Computed values

| Crystal | Symmetry | Case | experiment | Functional | Result |
|---|---|---|---|---|---|
| ZrTaNb2N4 | P-6m2, No. 187 | -3% [0001] uniaxial strain | - | r2SCAN meta-GGA | average volume per atom 11 A^3/atom |
| In3Ga2N5 | R3m | - | - | PET-OMAD-S (machine-learned potential) | average volume per atom 14 A^3/atom |
| C54 titanium disilicide | Fddd, No. 70 | - | plasma energy = 4.2 eV (optical) | GGA-PBEsol | DOS within ~0.2 eV of E_F 0.363 states/eV per atom; ħω_p (directional average) 5.138 eV; directionally averaged resistivity–mean free path product 12.25 10⁻¹⁶ Ω m² |
| Pd7Cu3 | C2 | - | - | GGA-PBE | average volume per atom 15 A^3/atom |